Calculated properties

Mo5RuRhAl (Pmm2)
functional: HSE06
remark: doubtful
density of states within about 0.2 eV of the Fermi level: 0.345 states/eV per atom

Mo2LuSi2 (I4/mmm)
functional: HSEsol
density of states within about 0.2 eV of the Fermi level: 0.562 states/eV per atom

Zr2Fe2Sn (Cmmm)
functional: PBEsol+SOC
density of states within about 0.2 eV of the Fermi level: 0.958 states/eV per atom
largest spin moment on one atom: 0.927 μB
largest orbital moment on one atom, in size: 0.032 μB

FeZrBa2O6 (Fm-3m)
functional: BEEF-vdW
density of states within about 0.2 eV of the Fermi level: 0.224 states/eV per atom
spin polarisation near the Fermi level: 57.01 %
largest spin moment on one atom: 3.308 μB

Al2CuZnPd4 (Cmmm)
functional: r2SCAN
density of states within about 0.2 eV of the Fermi level: 0.330 states/eV per atom

MoPt2 (Immm)
functional: vdW-DF-cx
density of states within about 0.2 eV of the Fermi level: 0.626 states/eV per atom
mean Fermi velocity: 5.229 10⁵ m/s

CuCo4Nb3 (I4/mmm), constrained to the Nb3Ru4Cu lattice
functional: PBEsol
density of states within about 0.2 eV of the Fermi level: 0.817 states/eV per atom
spin polarisation near the Fermi level: 67.96 %
largest spin moment on one atom: 1.069 μB

Al2Pd (Fm-3m), shear strain of +4.5% between the [110] and [001] directions
functional: HSE12
density of states within about 0.2 eV of the Fermi level: 0.310 states/eV per atom
mean Fermi velocity: 12.99 10⁵ m/s
energy relative to the unstrained cell: 5.116 meV/atom
shear stress: 1.958 GPa